DFT results

According to PBEsol, a monoclinic LiTlZnSe$_{2}$(010) slab (#12) (8.3 Å thick film) has an ionization potential of 5.00 eV.
At the r²SCAN level, a rhombohedral PbSnPo$_{2}$(11$\bar{2}$0) slab (#166) (9.2 Å thick film) shows an ionization potential of 4.52 eV.
According to r²SCAN, a rhombohedral Mg$_{2}$Cd$_{3}$S$_{3}$Te$_{2}$(11$\bar{2}$0) slab (#160) (8.5 Å thick film) has an ionization potential of 5.79 eV.
According to PBEsol, the (110) surface of Ag2MnCr2S6 (C2/m) (10.1 Å film) has an ionization potential of 5.09 eV.
According to WC, a chalcopyrite GaAlAs$_{2}$(110) slab (14.0 Å thick film) has an ionization potential of 5.13 eV.
According to MVS, a sheet of Bi$_{4}$Sb$_{2}$SeTe$_{8}$ has an ionization potential of 5.53 eV.
According to PBEsol+D3, a monoclinic sodium metathioantimonite(001) slab (#15) (11.3 Å thick film) has an ionization potential of 4.71 eV.
According to HSE06, a monoclinic Sc$_{5}$SbSe$_{5}$(100) slab (#12) (5.8 Å thick film) has an ionization potential of 3.88 eV.
At the optB88-vdW level, a tetragonal Mg$_{4}$VO$_{5}$(001) slab (#87) (8.5 Å thick film) (remark: not the ground state) shows an ionization potential of 1.65 eV.
At the HISS level, an orthorhombic Ca$_{4}$AgCuN$_{2}$(010) slab (#38) (3.5 Å thick film) shows an ionization potential of 2.59 eV.
At the PBEsol level, the (001) surface of KTlCl4 (I41/a) (7.5 Å film) shows an ionization potential of 7.66 eV.
According to PBEsol, a tetragonal NaTaN$_{2}$(110) slab (#122) (15.0 Å thick film) has an ionization potential of 3.85 eV.
According to r²SCAN+SOC, a cubic Fr$_{2}$TlRhF$_{6}$(110) slab (#225) (13.1 Å thick film) has an ionization potential of 4.98 eV.
According to HSE06, a rhombohedral BeHgS$_{2}$(11$\bar{2}$0) slab (#160) (3.7 Å thick film) has an ionization potential of 6.91 eV.
At the SCAN+rVV10 level, a monoclinic Cd$_{4}$HgS$_{3}$Te$_{2}$(010) slab (#8) (8.6 Å thick film) shows an ionization potential of 5.76 eV.
At the HSE06 level, a hexagonal MgCuP(11$\bar{2}$0) slab (#186) (7.9 Å thick film) shows an ionization potential of 4.58 eV.
According to rMS-RPBEl, a cubic LaNiBi(110) slab (#216) (9.4 Å thick film) has an ionization potential of 3.14 eV.
According to r²SCAN, a (0001) film of Ba$_{2}$NiF$_{6}$ (~9 Å thick, indexed on the ordered crystal's axes) has an ionization potential of 4.54 eV.
According to HLE17, the (11-20) surface of Zr2N2S (P-3m1) (5.4 Å film) has an ionization potential of 5.18 eV.
According to HSE12, a tetragonal Pb$_{2}$SeTe(101) slab (#129) (8.4 Å thick film) has an ionization potential of 4.79 eV.
According to GAM, a trigonal SrCoAsO$_{6}$(11$\bar{2}$0) slab (#149) (9.7 Å thick film) has an ionization potential of 6.47 eV.
According to r²SCAN, a monoclinic HgZn$_{3}$Te$_{4}$(010) slab (#8) (10.9 Å thick film) has an ionization potential of 5.33 eV.
At the PBEsol level, a tetragonal Al$_{2}$SbBi(110) slab (#122) (8.8 Å thick film) shows an ionization potential of 4.61 eV.
According to optPBE-vdW, the (001) surface of beta-PbO2 (P42/mnm) (5.1 Å film) has an ionization potential of 6.50 eV.